First-principles data

Compound  Space group  Method  Remark  Mean electron effective mass [m_e]
InScB$_{2}$As$_{4}$  I$\bar{4}$2m, tetragonal  r²SCAN  doubtful: the gap is so narrow that the bands may be inverted  0.22
RbPbIrH$_{6}$  P3m1, trigonal  LDA  -  0.78
YGa2AlAs4  I-42m  PBEsol  -  0.11
W2TiS5Te  Cm  MS1  doubtful: the gap is so narrow that the bands may be inverted  1.36
CsAlBiH  P3m1, trigonal  r2SCAN+D3(BJ)-ATM  -  0.08
Sr2ZnPAs  P21/m  TASK  -  0.65
K$_{2}$ThPbSeS$_{3}$  Pm, monoclinic  rev-vdW-DF2  -  0.83
Ga$_{3}$Al$_{3}$Te$_{2}$SeS$_{3}$  P31m, trigonal  HSE06+D3(BJ)  -  0.45
Na$_{4}$AuBr$_{2}$Cl  P2/m, monoclinic  optB88-vdW  -  0.36
Ca$_{3}$Al$_{2}$Se$_{6}$  R3, rhombohedral  PBEsol  -  0.27
Ba$_{2}$CaB$_{2}$O$_{6}$  R$\bar{3}$m, rhombohedral  PBEsol  -  0.50
BaSr$_{2}$O$_{3}$  P$\bar{3}$m1, trigonal  r2SCAN-L  -  0.56
Ga5NAs4  I-4  r²SCAN  -  0.06
GaAl$_{4}$As$_{3}$Sb$_{2}$  R3m, rhombohedral  PBEsol  -  0.09
Ga$_{3}$B$_{2}$P$_{5}$  Imm2, orthorhombic  LDA  doubtful: the gap is so narrow that the bands may be inverted  0.31
LaAgTe$_{2}$  P2$_{1}$2$_{1}$2$_{1}$, orthorhombic  r²SCAN  -  0.75